PbHg₂Zn₂Se₅ (space group I4̄m2) / vdW-DF-cx / average volume per atom: 28.1 Å^3/atom
Ag₂CuSiTe₄ (space group I4̄2m), +1% uniaxial strain along [001] / HSE06 / average volume per atom: 28.9 Å^3/atom
BaHSI (space group P6₃mc) / HSE06 / average volume per atom: 34.2 Å^3/atom
Pt₂B (space group Fm3̄m) / PET-OMat-S (machine-learned potential) / average volume per atom: 13.1 Å^3/atom